| Crystal | Symmetry | Case | Method | Remark | Formation energy per atom [eV/atom] | expt. |
|---|---|---|---|---|---|---|
| NiCo₃Si₈ | Cmmm | - | GGA-PBE | - | -0.46 | - |
| Zn₆PAs₃ | R3̄m | - | GGA-PBE | - | 0.02 | - |
| SnSi₃C₂Ge₂ | P3m1 | - | PET-OMat-S (machine-learned potential) | doubtful: it includes the strain energy of another functional's geometry | 0.20 | - |
| LaFe2Pb2 | I4/mmm | - | GGA-PBEsol | - | 0.12 | - |
| IrPtSi₂ | Pmn2₁ | - | RPBE | doubtful: it includes the strain energy of another functional's geometry | -0.70 | - |
| LuNi₄C₄ | P4₂/n | - | GGA-PBE | - | 0.12 | - |
| BaPb₂Zr₃O₉ | Amm2 | - | MACE-MPA-0 (machine-learned potential) | - | -2.85 | - |
| Cu₂SbBr | P3m1 | - | GGA-PBEsol | - | -0.01 | - |
| Ge₂BiSbTe₅ | R3m | - | optB88-vdW | doubtful: it includes the strain energy of another functional's geometry | -0.14 | - |
| PbMn₃V₄O₁₂ | Im3̄ | - | GGA-PBE | - | -1.98 | - |
| GeS | P6₃mc | - | revPBE | doubtful: it includes the strain energy of another functional's geometry | -0.12 | GeS (Pnma): formation enthalpy -69 kJ/mol (298 K) |
| In4PAs3 | Pm | - | GGA-PBEsol | - | -0.19 | - |
| VMo3Ge4Si4 | Imm2 | - | MACE-MPA-0 (machine-learned potential) | - | -0.30 | - |
| Hg₂CrO₄ | C2/c | - | AM05 | doubtful: it includes the strain energy of another functional's geometry | -1.11 | - |
| NaNi2BiO4 | P4/nmm | - | PBE+U | - | -1.30 | - |
| Ca3Ag3AsP2 | P3 | - | r²SCAN | - | -0.88 | - |
| NbSn3S8 | R-3m | - | MACE-MPA-0 (machine-learned potential) | - | -0.51 | - |
| HgSO₄ | Pmn2₁ | - | GGA-PBE | - | -0.99 | formation enthalpy -704 kJ/mol (orthorhombic) |
| Hg₂SSe | R3̄m | - | BLYP | doubtful: it includes the strain energy of another functional's geometry | -0.15 | - |
| MoTaSe₄ | - | 2D sheet | PW91 | doubtful: it includes the strain energy of another functional's geometry | -0.74 | - |
| TiSnSi₂O₈ | Pmmm | - | SevenNet-0 (machine-learned potential) | - | -2.39 | - |
| PbGeCl₂I₂ | R3̄m | - | rev-vdW-DF2 | - | -0.87 | - |
| HfTiV₂O₈ | Imm2 | - | PW91 | doubtful: it includes the strain energy of another functional's geometry | -2.84 | - |
| Mn₂PtGa | Pmmm | - | r²SCAN | doubtful: it includes the strain energy of another functional's geometry | -0.44 | - |
| CSi₇ | Pm | - | WC | doubtful: it includes the strain energy of another functional's geometry | 0.16 | - |
| ZnHfO₃ | Cm | - | GGA-PBEsol | doubtful: it includes the strain energy of another functional's geometry | -2.59 | - |
| TiPtNi₂Si₄ | Pm | - | WC | doubtful: it includes the strain energy of another functional's geometry | -0.48 | - |
| HfTaSiGe | Pmmm | - | GGA-PBEsol | doubtful: it includes the strain energy of another functional's geometry | -0.37 | - |
| Tl2PbSnIBr5 | Pmmm | - | MACE-MPA-0 (machine-learned potential) | - | -0.89 | - |
| SmKO₂ | P6₃/mmc | - | GGA-PBEsol | - | -2.34 | - |
| Sn4GeSe10 | P-3m1 | - | rVV10 | doubtful: it includes the strain energy of another functional's geometry | -0.23 | - |
| YRu2P2 | I4/mmm | - | vdW-DF | - | -0.93 | - |